Simulation summary

Crystal, Space group, Case, Functional, Remark, Result
ScAl, Pm-3m, "free-standing 0.76 nm diameter [100] nanowire, 8 atoms per repeat, as Al4Sc4", DFT-r2SCAN, "magnetic here, unlike the bulk, perhaps spuriously; a lower magnetic state may have been missed", largest local magnetic moment on any atom 0.20 Bohr magnetons; minimum local magnetic moment (negative if antiparallel to the largest) 0.00 Bohr magnetons; net total of the atom-resolved magnetic moments (8-atom cell) 0.69 Bohr magnetons
nickel, No. 225, "freestanding NW (wire axis ∥ [100], D = 0.59 nm), 9 atoms per unit cell", r2SCAN on rescaled PBEsol geometries, -, largest local magnetic moment on any atom 0.88 Bohr magnetons; minimum local magnetic moment (negative if antiparallel to the largest) 0.85 Bohr magnetons; net total of the atom-resolved magnetic moments (9-atom cell) 7.83 Bohr magnetons
Mo3Al, Pm-3n, "free-standing 0.81 nm diameter [110] nanowire, 24 atoms per repeat, as Al6Mo18", PBEsol on rescaled r2SCAN geometries, "functionals differ widely on its moments; its moments gain little, and may vanish with more k-points", largest local magnetic moment on any atom 0.00 Bohr magnetons
tantalum mononitride, No. 225, "freestanding (110) thin film (t = 1.87 nm), thickness of 12 atomic planes", PBEsol on rescaled r2SCAN geometries, -, largest local magnetic moment on any atom 0.21 Bohr magnetons; minimum local magnetic moment (negative if antiparallel to the largest) 0.00 Bohr magnetons; net total of the atom-resolved magnetic moments (24-atom cell) 0.45 Bohr magnetons
titanium monoaluminide, No. 123, "freestanding (110) thin film (t = 1.83 nm), 13 atomic layers thick, Al-terminated on both sides, indices refer to the four-atom unit cell", DFT-r2SCAN, "magnetic here, unlike the bulk, perhaps spuriously; functionals differ widely on its moments", largest local magnetic moment on any atom 0.73 Bohr magnetons; minimum local magnetic moment (negative if antiparallel to the largest) -0.22 Bohr magnetons; net total of the atom-resolved magnetic moments (13-atom cell) 0.99 Bohr magnetons
cobalt metal, No. 194, "freestanding (0001) thin film (t = 1.19 nm), 6 layers of atoms, upper face decorated with ordered nitrogen adatoms at an areal density of 9.6 nm⁻²", r2SCAN on rescaled PBEsol geometries, -, largest local magnetic moment on any atom 1.92 Bohr magnetons; minimum local magnetic moment (negative if antiparallel to the largest) -0.04 Bohr magnetons; net total of the atom-resolved magnetic moments (13-atom cell) 20.81 Bohr magnetons